Simulation summary

orthorhombic Ca₂CdAs₂ (Cmc2₁, orthorhombic), carriers: electrons, per-atom: 0.05
functional: r2SCAN
superconducting temperature with 0.05 electrons per atom in r2SCAN: 2.8 K
superconducting temperature by anisotropic theory with 0.05 electrons per atom in r2SCAN: 3.4 K
electron-phonon coupling λ with 0.05 electrons per atom in r2SCAN: 0.61
logarithmic mean energy of the phonons that couple with 0.05 electrons per atom in r2SCAN: 11.1 meV

2H-MoSe₂, carriers: electrons, per-atom: 0.05
functional: r2SCAN
superconducting temperature with 0.05 electrons per atom in r2SCAN: 8.0 K
superconducting temperature by anisotropic theory with 0.05 electrons per atom in r2SCAN: 8.1 K
electron-phonon coupling λ with 0.05 electrons per atom in r2SCAN: 0.83
logarithmic mean energy of the phonons that couple with 0.05 electrons per atom in r2SCAN: 14.1 meV

rhombohedral BSe (R3m, rhombohedral), carriers: electrons, per-atom: 0.05
functional: r2SCAN
superconducting temperature with 0.05 electrons per atom in r2SCAN: 23.1 K
superconducting temperature by anisotropic theory with 0.05 electrons per atom in r2SCAN: 24.7 K
electron-phonon coupling λ with 0.05 electrons per atom in r2SCAN: 0.88
logarithmic mean energy of the phonons that couple with 0.05 electrons per atom in r2SCAN: 34.5 meV

Na2TaNbO4 (P-6m2), carriers: electrons, per-atom: 0.05
functional: r2SCAN
superconducting temperature with 0.05 electrons per atom in r2SCAN: 12.6 K
superconducting temperature by anisotropic theory with 0.05 electrons per atom in r2SCAN: 14.0 K
electron-phonon coupling λ with 0.05 electrons per atom in r2SCAN: 1.04
logarithmic mean energy of the phonons that couple with 0.05 electrons per atom in r2SCAN: 14.5 meV